Simulation summary

Calculations on a V_N–2F complex near the interface of Si<sub>3</sub>N<sub>4</sub> on the polar GaN faces (Si<sub>3</sub>N<sub>4</sub>/GaN interface 1, gallium-polar (0001) orientation of the GaN, 1.4 Å into the GaN) with HSE06 (remark: one site in one model; a lower state of another sort isn't counted; the defect moves or rebonds away from this site; not checked against measurements) yield a binding energy (positive if bound) relative to 2 separate atoms of interstitial F 4.9 Å into the GaN (Fermi level at the CBM of GaN) of 4.95 eV.